First-principles data

With HSE06, we obtain for Mg on Ge's site in zinc-blende GeSi (space group F-43m) (ordered model, charge -2) a Mg–Si distance to the 4 nearest Si neighbors of 2.48 Å and a Mg–Si stretching force constant for the 4 nearest Si neighbors of 6.8 eV/Å².